Simulation summary

* Sr2CAs2BrI (space group Cm): HSE06 hybrid DFT calculated band gap E_g 1.72 eV
* rhombohedral BS (space group R3m): evGW@r²SCAN calculated band gap E_g 3.64 eV [lab value: BS (rhombohedral (r-BS), R-3m): optical gap = 3.1 eV (powder, absorption onset at 400 nm, p-type, UV-vis absorption)]
* tetragonal TiSi (space group P4/mmm): HSE06 hybrid DFT calculated band gap E_g 0.00 eV [lab value: TiSi (Pnma): band gap = 0 eV (metallic, no gap)]
* orthorhombic BaBi2S4 (space group Cmcm): DD-r²SCANH+SOC calculated band gap E_g 0.92 eV
* Pt5Au (space group P4/mmm), +2.4% biaxial strain in the (001) plane, other dimensions held: HSE12 calculated band gap E_g 0.00 eV
* orthorhombic La3P2Se (space group Immm): HSE06 hybrid DFT calculated band gap E_g 0.00 eV
* Ti4CuAl3 (space group P3m1): DFT (PBEsol) calculated band gap E_g 0.00 eV
* B2 IrAl: HSE12 calculated band gap E_g 0.00 eV
* GaNbO4 (space group I-4): HSE06 hybrid DFT calculated band gap E_g 6.57 eV
* InAlBi2 (space group I-42d): HSE06 hybrid DFT calculated band gap E_g 0.00 eV
* orthorhombic BiNbO4 (space group Cmc21): HSE06 hybrid DFT calculated band gap E_g 3.74 eV [lab value: BiNbO4 (phase not stated): band gap = 2.6 eV]
* orthorhombic BaY2S2Se2 (space group Cccm), fixed BaIn2S2Se2 cell: DFT (PBEsol) calculated band gap E_g 1.67 eV